With DFT (LDA), we obtain for neutral interstitial niobium in orthorhombic BaTaNb2O6 in #38 (30-atom host supercell) a maximum host-atom displacement Δr_max of 0.419 Å.
Calculations on neutral lithium at an interstitial site in hexagonal diamond Si (48-atom supercell, elemental reference states) with MS2 (remark: doubtful: it includes the strain energy of another functional's geometry) yield a defect formation enthalpy ΔHf of 0.6 eV.